Calculated properties

- Rb2Na2BaP2 in R-3m: an independent-particle absorption spectrum (r2SCAN+rVV10, shifted to HSE06's gap) theoretical maximum solar cell efficiency for a film 50 nm thick 13.3 %, Δn(589 nm) 0.908, 589 nm refractive index 2.91, calculated absorption onset relative to the band gap 0.06 eV